Simulation summary

La₁₃Zn₂ (P-1), Ga-for-Zn substitution, on 1 of 4 sublattice sites by r2SCAN+SOC → average DOS within approximately ±0.4 eV of the Fermi level 1.322 states/eV per atom
Ta₄CoIr₃Ge₄ (R3m) by DFT-r2SCAN (remark: doubtful: the average over energy may be far from the value at the Fermi level itself, and can even change the other way) → average DOS within approximately ±0.4 eV of the Fermi level 0.393 states/eV per atom
Sn5Ge8Si (Imm2) by DFT-r2SCAN → average DOS within approximately ±0.4 eV of the Fermi level 0.066 states/eV per atom
La₅Ti₂O₁₂ (C2/m) by DFT-PBEsol → average DOS within approximately ±0.4 eV of the Fermi level 0.748 states/eV per atom
B2 NiAl (Pm-3m), Cu-for-Al substitution, on 1 of 16 sublattice sites by r2SCAN+rVV10 → average DOS within approximately ±0.4 eV of the Fermi level 0.458 states/eV per atom
Hf2Zr4AgAu (P4/mmm) by SCAN+rVV10 → average DOS within approximately ±0.4 eV of the Fermi level 0.833 states/eV per atom
Hf₅ZrN₅ (C2/m), neutral Hf vacancy (site 3 of 3), 33-atom supercell by DFT-HSE06 → average DOS within approximately ±0.4 eV of the Fermi level 0.291 states/eV per atom
YTiIr₂Al (I-4m2), neutral Y vacancy, 25-atom supercell by DFT-HSE06 → average DOS within approximately ±0.4 eV of the Fermi level 0.508 states/eV per atom
Zr₄C₂NO (R-3m), neutral N vacancy, 32-atom supercell by r2SCAN+D3(BJ) → average DOS within approximately ±0.4 eV of the Fermi level 0.276 states/eV per atom
TaMo₃S₇Se (P3m1), Br-for-S substitution (site 3 of 7), on 1 of 28 sublattice sites by DFT (LDA) → average DOS within approximately ±0.4 eV of the Fermi level 0.137 states/eV per atom
Bi3SeS3 (P21/m), Sb substituting for Se, 1 in 4 by DFT (LDA) → average DOS within approximately ±0.4 eV of the Fermi level 0.309 states/eV per atom
PdAu7 (Fm-3m), Cd substituting for Pd, 1 in 4 by optPBE-vdW → average DOS within approximately ±0.4 eV of the Fermi level 0.300 states/eV per atom
W3Mo (I4/mmm), neutral Mo vacancy, 32-atom cell by DFT-r2SCAN → average DOS within approximately ±0.4 eV of the Fermi level 0.497 states/eV per atom
CaNbSi₂O₇ (C2) by HISS → average DOS within approximately ±0.4 eV of the Fermi level 0.248 states/eV per atom
CaMg₅La₂ (C2/m), neutral La-on-Ca antisite, 32-atom supercell by DFT-HSE06 → average DOS within approximately ±0.4 eV of the Fermi level 0.662 states/eV per atom
MgPt₆Sn (P4/mmm) by MS0 → average DOS within approximately ±0.4 eV of the Fermi level 0.572 states/eV per atom